Si11 Y8 (space group Imm2, #44), dilute Mo solute | r2SCAN (remark: it replaces Si) | solution energy at the solubility limit: 1.62 eV | solute-induced volume change: 1.1 Å³ per solute atom
monazite-type BiPO4 (space group P21/c), C on O's site, site 4e at 0.35 0.6 0.04, in the growth that favours it most | r2SCAN with HSE06 band edges (remark: further charges may be stable) | charge-state -2 formation energy (E_F at the VB maximum): 9.69 eV
B1 Ba1 O4 Sb1 (space group Pnma, #62), point defect Sn_Sb, under the most favorable growth conditions for the defect | r2SCAN with HSE06 band edges (remark: further charges may be stable) | formation energy with the Fermi level at midgap: 0.98 eV
Ba3YIr2O9 (space group P63/mmc), (0001) surface, ending in half a plane of Y over BaO3 | r2SCAN | outward relaxation of surface Y atoms relative to the slab center: -0.21 Å
maricite-type AgMgVO4, point defect N_O, 8d site (0.11, 0.55, 0.68) | DD-RSH-CAM | transition level ε(+1/0) measured from the VBM: 1.37 eV | transition level ε(+1/0) measured down from the CBM: 3.87 eV | transition level ε(0/-1) measured from the VBM: 1.98 eV | transition level ε(0/-1) measured down from the CBM: 3.26 eV
Cu2ZnSn0.625Ge0.375S4 (space group I-4), random alloy | HSE06 | calculated E_gap with SO coupling: 1.48 eV | calculated bowing parameter b of the energy gap: 0.19 eV
periclase (MgO), point defect B_Mg | HSE06 | transition level ε(+1/0) measured from the VBM: 5.66 eV | transition level ε(+1/0) measured down from the CBM: 0.89 eV | transition level ε(0/-1) measured from the VBM: 6.26 eV | transition level ε(0/-1) measured down from the CBM: 0.28 eV
(112)-oriented Cu3 Sn1 surface (space group I4/mmm, #139), outermost layer Cu3 Sn1, subsurface Cu3 Sn1 | r2SCAN | γ_surf: 0.81 J/m2
(110)-oriented cubic Mg2Ge surface, outermost layer Mg2Ge, subsurface Mg2Ge | r2SCAN | outward relaxation of surface Mg atoms relative to the slab center: -0.10 Å | outward relaxation of surface Ge atoms relative to the slab center: 0.04 Å
O12 P3 Rb1 Sn2 (space group R-3, #148), point defect Sn_i | HSE06 (remark: further charges may be stable) | transition level ε(+4/+2) measured from the VBM: 0.93 eV | transition level ε(+4/+2) measured down from the CBM: 4.78 eV | transition level ε(+2/0) measured from the VBM: 3.65 eV | transition level ε(+2/0) measured down from the CBM: 2.05 eV
CaBiO3 (space group R3), (11-20) surface, ending in O over O and O, from the bulk band edges | r2SCAN | conduction band minimum below the vacuum level: 4.23 eV
Ga1 P1 Si1 Sr2 (space group P21/m, #11), point defect Si_P | r2SCAN+rVV10 with HSE06 band edges (remark: further charges may be stable) | transition level ε(+1/0) measured from the VBM: 0.21 eV | transition level ε(+1/0) measured down from the CBM: 0.23 eV
(10-11)-oriented Na1 S2 Yb1 surface (space group R-3m, #166), outermost layer a half-occupied layer of S, subsurface a half-occupied layer of Yb, a half-occupied layer of S and Na | r2SCAN | directionally averaged tensile surface stress: 0.2 N/m
cubic Na2S, point defect Na_i, under the most favorable growth conditions for the defect | r2SCAN with HSE06 band edges | formation energy with the Fermi level at midgap: -0.54 eV
Hf1 O4 Zr1 (space group Pc, #7), Ti_Hf-Ga_Hf, ordered alloy phase | HSE06 | total magnetisation (charge state 0): 1 μ_B | total magnetisation (charge state -1): 0 μ_B | total magnetisation (charge state -2): 1 μ_B | total magnetisation (charge state -3): 2 μ_B
Ba6ZnAl (space group I4/mmm), (101) surface, ending in Ba over Ba and Al | r2SCAN | vacuum work function: 2.40 eV
triclinic CaSi2O5, point defect F_O, Wyckoff site 2i, x = 0.07, y = 0.2, z = 0.39 | r2SCAN with HSE06 band edges | no. of unpaired e⁻ (charge +1): 0.00 | no. of unpaired e⁻ (charge 0): 1 | no. of unpaired e⁻ (charge -1): 0.00
(001)-oriented Cu2 S2 Sr1 surface (space group Pnma, #62), outermost layer SrS, subsurface Cu | r2SCAN | outward relaxation of surface S atoms relative to the slab center: 0.04 Å | outward relaxation of surface Sr atoms relative to the slab center: -0.31 Å
(100)-oriented Ag1 Ca1 Mg4 surface (space group Pmma, #51), outermost layer a half-occupied layer of Mg, subsurface Mg and Mg | r2SCAN | vacuum work function: 3.45 eV
(112)-oriented Ba3 O7 V2 surface (space group I4/mmm, #139), outermost layer BaO, subsurface 2 O | r2SCAN+U | sphere-integrated magnetic moment of the topmost vanadium atoms: 0.68 μ_B
La1 Sb3 Te6 (space group P21/m, #11), point defect La_Sb, 2e site at (0.95, 0.25, 0.69), most favorable growth conditions for the defect | r2SCAN+rVV10 with HSE06 band edges | charge-state 0 formation energy (E_F at the VB maximum): 0.44 eV
zincblende GaP (space group F-43m, #216), point defect V_P | HSE06 (remark: v_P can rearrange into a lower defect) | metastable transition level ε(0/-1) measured from the VBM: 1.00 eV | metastable transition level ε(0/-1) measured down from the CBM: 1.24 eV | metastable transition level ε(-1/-2) measured from the VBM: 2.12 eV | metastable transition level ε(-1/-2) measured down from the CBM: 0.12 eV
(100)-oriented defect chalcopyrite ZnGa2Se4 surface, outermost layer a half-occupied layer of Se, subsurface ZnGa2, from the bulk band edges | r2SCAN | conduction band minimum below the vacuum level: 4.63 eV
sulvanite-type Cu3NbS4, point defect Mg_Cu | HSE06 (remark: further charges may be stable) | transition level ε(+1/0) measured from the VBM: 1.87 eV | transition level ε(+1/0) measured down from the CBM: 0.76 eV
C3 K1 N3 O4 (space group C2/m, #12), point defect F_O, on the 8j site with fractional coordinates 0.19, 0.25, 0.69 | r2SCAN with HSE06 band edges (remark: further charges may be stable) | no. of unpaired e⁻ (charge +1): 0.00 | no. of unpaired e⁻ (charge 0): 1 | no. of unpaired e⁻ (charge -1): 0.00
(110)-oriented κ-carbide Co3AlC surface, outermost layer CoAlC, subsurface 2 Co | r2SCAN | vacuum work function: 4.63 eV
NaPO3NH3 (space group P63), interstitial H | HSE06 | transition level ε(+1/-1) measured from the VBM: 4.22 eV | transition level ε(+1/-1) measured down from the CBM: 2.84 eV
(010)-oriented F3 O1 Sb1 surface (space group P-1, #2), outermost layer 2 F, subsurface Sb, from the bulk band edges | HSE06 | ionisation energy: 10.98 eV
Ag2 Mg1 S4 Sn1 (space group P-42m, #111), point defect Sn_Mg | r2SCAN with HSE06 band edges (remark: further charges may be stable) | transition level ε(+2/+1) measured from the VBM: 0.77 eV | transition level ε(+2/+1) measured down from the CBM: 0.82 eV | transition level ε(+1/0) measured from the VBM: 0.86 eV | transition level ε(+1/0) measured down from the CBM: 0.74 eV
anatase TiO2, point defect H_i | HSE06 (remark: shallow levels aren't counted) | charge state with the lowest formation energy at every E_F in the gap: 1 e
(10-11)-oriented 2H delafossite CuAlO2 surface, outermost layer a half-occupied layer of Al, subsurface O | r2SCAN | energy of occupied surface states above the valence band maximum: 0.20 eV | depth of empty surface states below the conduction band minimum: 1.19 eV | directionally averaged tensile surface stress: -0.1 N/m
Cd2 Se1 Te2 Zn1 (space group Cmc21, #36), point defect Se_Te, under the most favorable growth conditions for the defect | r2SCAN+rVV10 with HSE06 band edges | formation energy with the Fermi level at midgap: 0.02 eV